Calculated properties

When Si_N-Vac_N in beta-trisilicon tetranitride (charge +1, spin 1/2, on the N site with 3 Si at a mean 1.73 Å and the N site with 3 Si at a mean 1.74 Å, about C1 symmetry, nucleus: N with 3 Si at 1.71 to 1.73 Å, 1.73 Å from the atom with the most spin) is calculated with r2SCAN on HSE06 geometries (remark: in a test radical the isotropic part was over 25% off the all-electron value), the isotropic ¹⁴N hfcc is 21.3 MHz and the ¹⁴N anisotropic hyperfine constant b (A∥ = a + 2b) is 2.51 MHz.
When the point defect N_i in wurtzite gallium mononitride in P6_3mc (charge +2, spin 1/2, about C1 symmetry, nucleus: N with 1 N at 1.18 Å and 2 Ga at 2.05 Å, part of the defect, 1.18 Å from the atom with the most spin) is calculated with HSE06, the isotropic ¹⁴N hfcc is -0.12 MHz, the ¹⁴N anisotropic hyperfine constant b (A∥ = a + 2b) is 16.3 MHz, the C_Q(¹⁴N) is 5.03 MHz, the nuclear quadrupole coupling asymmetry η is 0.03, the spin-up minus spin-down electron count in the atom's Voronoi cell is 0.251 electrons and the integrated s spin density inside the atomic PAW sphere is 0.003 electrons.